With DFT-PBEsol, we obtain for the Ag-Au compound Ag2Au (I4/mmm, No. 139) (+2% (001) biaxial strain) a density of states within about 0.2 eV of the Fermi level of 0.274 states/eV per atom, a mean Fermi velocity of 11.87 10⁵ m/s, an energy relative to the unstrained cell of 2.749 meV/atom and a mean in-plane stress, positive in tension of 1.316 GPa.
With AM05, we obtain for the calcium lithium arsenide CaLi2As2 (P-3m1, No. 164) (at the lattice parameters of CaCu2As2) a density of states within about 0.2 eV of the Fermi level of 0.760 states/eV per atom.
Calculations on D022 tantalum trialuminide (I4/mmm, No. 139) (-1.5% (100) biaxial strain) with DFT-r2SCAN yield a density of states within about 0.2 eV of the Fermi level of 0.144 states/eV per atom, an energy relative to the unstrained cell of 6.793 meV/atom and a mean in-plane stress, positive in tension of -4.791 GPa.
With DFT (LDA), we obtain for B19 IrW (Pmma, No. 51) a density of states within about 0.2 eV of the Fermi level of 0.625 states/eV per atom and a mean Fermi velocity of 5.473 10⁵ m/s.
Calculations on orthorhombic platinum silicide (+1.5% (100) biaxial strain) with DFT-HSE06 yield a density of states within about 0.2 eV of the Fermi level of 0.177 states/eV per atom, an energy relative to the unstrained cell of 6.705 meV/atom and a mean in-plane stress, positive in tension of 4.782 GPa.
With DFT-HSE06, we obtain for the Rh-Ni-Au compound Rh4NiAu (P4/mmm, No. 123) a density of states within about 0.2 eV of the Fermi level of 0.961 states/eV per atom.
Calculations on VTi2SiC4 (P3m1) (-1.5% uniaxial strain along [11-20], other dimensions held) with MS-PBEl yield a density of states within about 0.2 eV of the Fermi level of 0.285 states/eV per atom.
Calculations on the lanthanum gallium selenide La2GaSe (R-3m, No. 166) with SOGGA yield a density of states within about 0.2 eV of the Fermi level of 0.587 states/eV per atom.
Calculations on In (I4/mmm) with sX-LDA (remark: doubtful: the k-mesh, or the interpolation on it, may be too coarse) yield a density of states within about 0.2 eV of the Fermi level of 0.406 states/eV per atom.
Calculations on the Nb-Rh compound NbRh3 (Pm-3m, No. 221) with WC yield a density of states within about 0.2 eV of the Fermi level of 0.566 states/eV per atom and a mean Fermi velocity of 5.252 10⁵ m/s.
With WC, we obtain for the cobalt nickel zinc nitride Co2NiZnN (P4/mmm, No. 123) a density of states within about 0.2 eV of the Fermi level of 0.939 states/eV per atom, a spin polarisation near the Fermi level of -28.87 % and a largest spin moment on one atom of 0.829 μB.
With DFT-HSE06, we obtain for the magnesium palladium arsenide MgPd5As (P4/mmm, No. 123) a density of states within about 0.2 eV of the Fermi level of 0.210 states/eV per atom.